YbCN2 (Pnma) | r2SCAN | nearest neighbours (C–N): 1.23 Å | nearest neighbours (Yb–N): 2.42 Å
Ir6ZrHf (P4/mmm) | r2SCAN | nearest neighbours (Ir–Ir): 2.78 Å | nearest neighbours (Hf–Ir): 2.79 Å | nearest neighbours (Zr–Ir): 2.79 Å
Zn7Ag2Ca3 (R-3m) | r2SCAN | nearest neighbours (Zn–Zn): 2.70 Å | nearest neighbours (Ag–Zn): 2.71 Å | nearest neighbours (Ca–Ag): 3.15 Å | nearest neighbours (Ca–Zn): 3.15 Å
RaBF4Cl (Pmn2_1) | r2SCAN | nearest neighbours (B–F): 1.39 Å | nearest neighbours (Ra–F): 2.79 Å | nearest neighbours (Ra–Cl): 3.20 Å
Ac2SiCl2 (P-3m1) | r2SCAN+rVV10 | nearest neighbours (Ac–Cl): 3.07 Å | nearest neighbours (Ac–Si): 3.21 Å
Mg8Ag2Al (Imm2) | r2SCAN | nearest neighbours (Mg–Ag): 2.76 Å | nearest neighbours (Mg–Al): 2.86 Å
V3SrRb2F12 (C2/m) | r2SCAN+U | nearest neighbours (V–F): 1.91 Å | nearest neighbours (Sr–F): 2.38 Å | nearest neighbours (Rb–F): 2.85 Å
TlRbF2 (Pmc2_1) | r2SCAN | nearest neighbours (Tl–F): 2.42 Å | nearest neighbours (Rb–F): 2.79 Å
SmNd2Na3Te6 (C2/m) | r2SCAN+rVV10 | nearest neighbours (Sm–Te): 3.14 Å | nearest neighbours (Nd–Te): 3.17 Å | nearest neighbours (Na–Te): 3.22 Å
Ag3NpI2Cl6 (C2/m) | r2SCAN+rVV10 | nearest neighbours (Np–Cl): 2.61 Å | nearest neighbours (Ag–I): 2.78 Å | nearest neighbours (Ag–Cl): 2.80 Å
NiSrBa (C2/m) | r2SCAN+rVV10 | nearest neighbours (Ni–Ni): 2.29 Å | nearest neighbours (Ba–Ni): 2.98 Å | nearest neighbours (Sr–Ni): 3.01 Å
LaPtSb (P63/mmc) | r2SCAN+rVV10 | nearest neighbours (Pt–Sb): 2.65 Å | nearest neighbours (La–Pt): 3.29 Å | nearest neighbours (La–Sb): 3.31 Å
TlBaVSe4 (P21/m) | r2SCAN+rVV10 | nearest neighbours (V–Se): 2.25 Å | nearest neighbours (Ba–Se): 3.25 Å | nearest neighbours (Tl–Se): 3.31 Å
SnAu3Sb (P2_1/m) | r2SCAN+rVV10 | nearest neighbours (Au–Sb): 2.65 Å | nearest neighbours (Au–Sn): 2.76 Å
Bi2Ca2Ra2S (I4/mmm) | r2SCAN+rVV10 | nearest neighbours (Ca–S): 2.65 Å | nearest neighbours (Ra–S): 3.22 Å | nearest neighbours (Ca–Bi): 3.51 Å
Zn2Hf2Mg (P4/mbm) | r2SCAN | nearest neighbours (Zn–Zn): 2.57 Å | nearest neighbours (Hf–Zn): 2.72 Å | nearest neighbours (Mg–Zn): 2.87 Å
Cd3MnI8 (R-3m) | r2SCAN+U+rVV10 | nearest neighbours (Mn–I): 2.93 Å | nearest neighbours (Cd–I): 2.98 Å
Ni2ScCeGe2 (P-3m1) | r2SCAN | nearest neighbours (Ni–Ge): 2.42 Å | nearest neighbours (Sc–Ni): 2.72 Å | nearest neighbours (Ce–Ge): 3.14 Å
In9Zn4La11 (Cmmm) | r2SCAN | nearest neighbours (Zn–In): 3.08 Å | nearest neighbours (La–Zn): 3.11 Å | nearest neighbours (La–In): 3.38 Å
GaNi9Zr2 (P4/mmm) | r2SCAN | nearest neighbours (Ni–Ga): 2.48 Å | nearest neighbours (Ni–Ni): 2.48 Å | nearest neighbours (Zr–Ni): 2.60 Å
Hf2Ta2Ru (I4/mmm) | r2SCAN | nearest neighbours (Ta–Ta): 2.77 Å | nearest neighbours (Hf–Ru): 2.82 Å
Fe2Mn5Cr (I4/mmm) | r2SCAN | nearest neighbours (Cr–Mn): 2.62 Å | nearest neighbours (Mn–Fe): 2.62 Å | nearest neighbours (Mn–Mn): 2.62 Å
WScCa2O6 (P2_1/c) | r2SCAN+U | nearest neighbours (W–O): 1.92 Å | nearest neighbours (Sc–O): 2.08 Å | nearest neighbours (Ca–O): 2.31 Å
Ni5BaGe3 (Cmcm) | r2SCAN | nearest neighbours (Ni–Ge): 2.33 Å | nearest neighbours (Ba–Ge): 3.26 Å
SrPdAgSi2 (I-4m2) | r2SCAN | nearest neighbours (Si–Si): 2.38 Å | nearest neighbours (Ag–Si): 2.55 Å | nearest neighbours (Pd–Si): 2.55 Å | nearest neighbours (Sr–Si): 3.31 Å
LaNi5Cu7 (Imm2) | r2SCAN | nearest neighbours (Ni–Ni): 2.37 Å | nearest neighbours (Ni–Cu): 2.40 Å | nearest neighbours (Cu–Cu): 2.41 Å | nearest neighbours (La–Cu): 2.94 Å
Tl2SmHoS4 (P2/m) | r2SCAN+rVV10 | nearest neighbours (Ho–S): 2.74 Å | nearest neighbours (Sm–S): 2.79 Å | nearest neighbours (Tl–S): 3.19 Å
RhZnF6 (P-31c) | r2SCAN | nearest neighbours (Rh–F): 1.92 Å | nearest neighbours (Zn–F): 2.02 Å
NaMoO6P (P2_1/c) | r2SCAN | nearest neighbours (P–O): 1.52 Å | nearest neighbours (Mo–O): 1.70 Å | nearest neighbours (Na–O): 2.34 Å
Mg3CaGe2 (C2/m) | r2SCAN | nearest neighbours (Ge–Ge): 2.58 Å | nearest neighbours (Mg–Ge): 2.69 Å | nearest neighbours (Ca–Ge): 3.14 Å
ThTl3Sb3Se8 (R-3m) | r2SCAN+rVV10 | nearest neighbours (Sb–Se): 2.88 Å | nearest neighbours (Th–Se): 2.92 Å | nearest neighbours (Tl–Se): 3.23 Å
Zn3Mg6Ba2 (P-62m) | r2SCAN | nearest neighbours (Mg–Zn): 2.78 Å | nearest neighbours (Ba–Zn): 3.58 Å